Simulation summary

r2SCAN+rVV10 predicts that HCOOH adsorbed on α-cristobalite SiO2(101) with 4.9 Si-CH3 per nm² (coverage 0.61 per nm², intact) has a sum of the net atomic Bader charges over the adsorbate of -0.03 e and an adsorption-induced vacuum level shift of 0.09 eV.
r2SCAN predicts that an O atom (bonded to 1 Ga and 2 Zn; 1.53 Å from the defect) at interstitial H (charge -1; as a hydroxyl; nearest metals Zn at 2.4 Å, Ga at 2.5 Å, Zn at 2.6 Å, Ga at 2.7 Å and Zn at 2.7 Å) in amorphous In-Ga-Zn oxide (In:Ga:Zn = 1:2:1) (remark: not checked against measurements; a learned potential made the glass; it may ionize in a larger cell; metals trap two of the electrons, and in HSE06 such forms are almost never as stable as charge +1; without the cell's charged background, about 0.2 eV higher per unit of positive charge; with the core hole its sign may differ) has an initial-state O 1s core-level binding energy shift relative to the O average in the defect-free film of 0.00 eV and an initial-state O 1s core-level binding energy shift relative to the same atom in the defect-free structure of 0.24 eV.
HSE06 on r2SCAN geometries predicts that a Zn atom (neighbours O at 1.94, 1.94 and 1.98 Å; nearest metal Zn at 2.93 Å; 1.85 Å from the defect) with the most spin in its sphere at an O vacancy (charge +1; the missing O was bonded to 1 In and 3 Zn; nearest metals Zn at 1.9 Å, Zn at 2.0 Å, Zn at 2.4 Å, In at 2.6 Å and Zn at 3.1 Å) in non-crystalline In-Zn oxide of metal composition In:Zn = 1:3 (remark: a learned potential made the glass; it may ionize in a larger cell; this form is never the stable one in HSE06) has a local s spin magnetization inside the PAW sphere of 0.039 electrons, a p component of the local spin magnetization in the PAW sphere of 0.034 electrons and a l = 2 spin population in the atom's PAW augmentation sphere of 0.004 electrons.
harmonic transition-state theory on RPBE//rev-vdW-DF2 predicts that the reaction Co(tmeda)Cl2* + Al(CH3)2Cl* → Co(tmeda)Cl* + Al(CH3)2Cl2* on Al/Co-terminated CoAl(110) (tmeda: tetramethylethylenediamine) (remark: may include the slab's own magnetism; close to its periodic image, so may depend on the cell's size; only an estimate, as no saddle converged; further bonds break past the saddle) has a log10 of the site-normalized forward rate constant in s⁻¹ at unit coverages, 200 °C of -1.7, a log10 of the site-normalized forward rate constant in s⁻¹ at unit coverages, 300 °C of 0.5 and a log10 of the site-normalized forward rate constant in s⁻¹ at unit coverages, 400 °C of 2.0.
RPBE//PBE0-D3(BJ) gives the gas-phase reaction SiH3N(C(CH3)(NCH(CH3)2))(CH(CH3)2) → CH3CH(CH3)NC(CH3)NC(CH3)CH3 + SiH4 (remark: the same calculation in ωB97M-V missed its lab check on main-group barriers) an Eyring activation enthalpy at 298 K (single step) of 200.4 kJ mol⁻¹.
DD-PBE0 on HSE06 geometries gives a F–vacancy defect pair (FO–VSn) in tetragonal rutile SnO2 (charge -2, spin 1/2, about C1 symmetry, nucleus: Sn with 6 O at 1.97 to 2.10 Å, 5.05 Å from the atom with the most spin) a spin-up minus spin-down electron count in the atom's Voronoi cell of 0.000 electrons.
HSE06 ΔSCF on r2SCAN+rVV10 geometries predicts that a C atom (bonded to 3 C and La; one of 3 alike) of gaseous tris(isopropylcyclopentadienyl)lanthanum (La(iPrCp)3) (isolated, in vacuum) (remark: its lab check passed, but lacked some of these elements) has a C 1s ionization potential (IP, relative to vacuum, aligned to one experimental line) of 289.45 eV and a C 1s core-level shift with respect to C bound to 4 H atoms in gaseous CH4 of -1.39 eV.
r2SCAN+rVV10 predicts that the etch step *RuOF + *F → RuOF2(g) (the Ru is an adatom, and takes F from the terrace) on Ru(0001) with 1.0 F per nm² on its terrace (1.01 nm² cell) (remark: not checked against measurements; the open-shell product is less sure) has a reaction energy to the separated products of 4.76 eV and a reaction energy of the product desorption step of 4.61 eV.
r2SCAN predicts that a Ti atom occupying a C lattice site (TiC) in 4H-SiC (at the 2b Wyckoff position with 4 Si nearest neighbours, average distance 1.88 Å) (remark: the spin is unsure) has a local magnetic moment on the Ti atom in charge state -1, within its PAW sphere of 0.22 μB.
HSE06-D3(BJ)//r2SCAN+rVV10 predicts that the reaction H* + H* → H2(g) (recombinative desorption) at two neighbouring top atoms (Ga-H and Ga-H) on H-covered GaN(0001), strained by +1.5% in its plane (H on three top atoms in four, 1.08 nm² cell) (remark: r2SCAN+rVV10 missed its lab check on barriers) has an E_act of 2.64 eV and an activation energy of the reverse reaction starting from the adsorbed products of 0.33 eV.
HSE06 gives interstitial O in amorphous In-Ga-Zn-O with an In:Ga:Zn atomic ratio of 1:1:2 (site relaxing to an O–O peroxide dimer in the 0 charge state, with neighbors Ga at 1.94 Å and Zn at 1.98 and 2.24 Å on one end, Zn at 2.09 and 2.22 Å on the other) (remark: a learned potential made the glass; not checked against measurements, and a related check on crystals missed; a single hole may be bound too weakly; one site in one model) a (-/0) charge transition level below the CBM of 0.69 eV, a (2-/-) charge transition level below the CBM of 1.52 eV, a (-/0) charge transition level above the VBM of 1.77 eV and a (2-/-) charge transition level above the VBM of 0.94 eV.
B2GP-PLYP-D3(BJ)//ωB97X-D3(BJ) predicts that gaseous TiCl(OH) (name: chloro(hydroxo)titanium) (remark: not checked against measurements; spin-contaminated) has a vertical electron affinity of 0.67 eV, an EA (adiabatic) of 0.70 eV and a vertical photodetachment energy of the anion of 0.72 eV.